Crystal; Case; Method; Effective CN of Lu; d_mean(Lu), bond length [Å]; Effective CN of Hf; d_mean(Hf), bond length [Å]; Effective CN of O; d_mean(O), bond length [Å]
tetragonal (P42/nmc) phase of HfO2 doped with Lu on 6.25% of cation sites, with 1.56% of the O sites vacant for charge compensation; clamped to the polar phase's (001) plane at -2% biaxial strain, in its own lowest orientation, one quasi-random Hf30Lu2O63 cell; r2SCAN+rVV10; 7.7; 2.267; 6.8; 2.133; 3.5; 2.140